Computed values

According to HISS, C6H4BCl3N2Se (C2/m) (at 6 GPa) has a CBM effective mass of 1.87 m_0.

According to r²SCAN, BaSeI (No. 71) has a CBM effective mass of 0.85 m_0.

According to r2SCAN+rVV10, ZnGeIn2O5 (No. 156) has a CBM effective mass of 0.23 m_0.

At the revTPSS level, sulvanite-type copper niobium sulfide shows a CBM effective mass of 1.26 m_0.

At the r2SCAN+D3(BJ)-ATM level, C16H6S6 (C2/c) (at 3 GPa) shows a CBM effective mass of 2.14 m_0.

At the HSE level, ZrTi3Pt4In2Sb2 (No. 5) (remark: doubtful) shows a CBM effective mass of 1.27 m_0.

According to LDA, GaAl5P4Sb2 (No. 8) (using the GaAl5P4As2 cell parameters) has a CBM effective mass of 0.33 m_0.

According to GGA-PBEsol, Ge2Zn2S3Te (No. 8) (using the Ge2Sn2S3Te cell parameters) has a CBM effective mass of 0.25 m_0.